Computed values

* Y2PdAg (space group P4/mmm, tetragonal), -2% isotropic strain within the (110) plane: r²SCAN lowest zone-center optical phonon frequency (negative if imaginary) 77.71 cm-1
* Ca2MgN6C6O6 (space group R-3): HSE06 theoretical bandgap energy 5.77 eV
* La4Se3SCl4 (space group Pm, monoclinic), -1.2% isotropic strain within the (001) plane: r²SCAN unit-cell parameter a 7.509 Å, unit-cell edge length b 4.296 Å, lattice parameter c 9.208 Å, theoretical density 5.403 g/cm³, average nearest-neighbour interatomic distance 2.958 Å, shortest center-to-vertex distance in the Cl coordination polyhedron 2.906 Å
* MgAl2Se4 (space group P-42m): r²SCAN-L theoretical bandgap energy 2.48 eV
* ordered Sc3Cu2Al0.5In0.5 (space group I4/mmm, tetragonal): HSE06 Hill-averaged shear modulus GH 48.10 GPa, VRH Young's modulus 121.3 GPa, highest zone-center phonon frequency of the computed cell 274.8 cm-1, isotropic Poisson ratio (VRH) 0.261, longitudinal wave speed cL in a polycrystal 5.483 km s⁻¹, S-wave velocity of the polycrystalline material 3.117 km s⁻¹
* Zn6S3Se2Te (space group P3m1, trigonal), +1.5% biaxial strain in (0001), no Poisson relaxation: LDA theoretical bandgap energy 0.21 eV
* LaAgO3 (space group R-3c, rhombohedral): M11-L electronic density of states near the Fermi level (within about 0.2 eV) 0.197 states/eV per atom
* ScAlN2 (space group P-4m2), +2% biaxial strain in the (110) plane, other dimensions held: WC theoretical bandgap energy 2.09 eV
* GaBP2 (space group Cm): LDA (remark: doubtful: it includes the strain energy of another functional's geometry) energy of mixing ΔE_mix (reference states: GaP and BP, both in space group P63mc) 125.6 meV per atom
* MgLaGa2 (space group P4/mmm, tetragonal): r²SCAN electronic density of states near the Fermi level (within about 0.2 eV) 0.388 states/eV per atom
* RbRhO2 (space group R-3m, rhombohedral): r²SCAN theoretical density 6.742 g/cm³, average nearest-neighbour interatomic distance 2.264 Å, unit-cell parameter a 3.243 Å, lattice parameter c 17.87 Å, average distance from the Rb site to its 6 nearest neighbors 2.767 Å
* MgHg7SSe7 (space group P3m1): PET-MAD-S 1.6+D3(BJ) (machine-learned potential) lowest zone-center optical phonon frequency (negative if imaginary) 13.81 cm-1
* HfZr2S3Se3 (space group P3m1, trigonal): rVV10 me* 0.60 m_e
* Cu2VS4 (space group P-42m, tetragonal), +2.4% biaxial strain in (001), no Poisson relaxation: rVV10 lowest zone-center optical phonon frequency (negative if imaginary) 76.20 cm-1
* Al6BP7 (space group R3m, rhombohedral): PET-OMat-S (machine-learned potential) mean atomic volume 19.6 Å³/atom
* ordered Mg0.5Cd0.5CN2 (space group R-3m, rhombohedral), superlattice with a 1 + 1 repeat: PBEsol average ε∞ 3.925, directionally averaged lattice thermal conductivity κL at 300 K 6.645 W m-1 K-1, basal-plane (⊥ c) lattice thermal conductivity at T = 300 K 6.698 W m-1 K-1, orientation-averaged phonon thermal conductivity at 300 K for isotopically pure material 6.710 W m-1 K-1, isotropically averaged refractive index n(λ → ∞) 1.981, linear birefringence (e-ray index minus o-ray index) 0.631